Computed values

Compound	Symmetry	Case	Method	net magnetization [Bohr magnetons per atom]	measured
tetragonal TiTaO₄	No. 109	(110) slab, 9.5 Å thick layer	DFT (r2SCAN)	0.2	-
tetragonal CuSn₃O₄	No. 107	2D slab, 2-layer	rev-vdW-DF2	0.1	-
Mn3Sn	P63/mmc	(0001) surface, 8.5 Å film	r²SCAN+rVV10	2.4	-
ThCr2Si2-type LaCo₂P₂	-	-	DFT (PBEsol)	0.2	saturation moment per atom = 0.16 μB
tetragonal Eu₂HgCd	No. 139	-	SCAN	3.6	-
tetragonal MnGaGe	No. 129	-	DFT (r2SCAN)	0.9	saturation moment per atom = 0.553 μB (Cu2Sb type)
orthorhombic CoFe	No. 65	-	DFT (PBEsol)	2.2	CoFe (CsCl type (B2), Pm-3m): saturation moment per atom = 2.35 μB (atomically ordered)
tetragonal MnFeNi₂	No. 119	(100) slab, 5.3 Å thick layer	DFT (PBE)	2.0	-
cubic BeCoNiGe	No. 216	(110) slab, 7.7 Å thick layer	DFT (PBE)	0.0	-
Na₂HgO₂	-	(110)-oriented film, t ≈ 7 Å, outermost Hg atoms replaced with Cu	DFT (PBE)	0.1	-
rhombohedral W₃Mn	No. 166	(0001) slab, 4.5 Å thick layer	DFT (LDA)	0.3	-
HfSiC₂	-	(112̄0)-oriented film, slab thickness of about 10 Å, indexed in the ordered cell, Hf atoms nearest the surface replaced with V	DFT (PBEsol)	0.1	-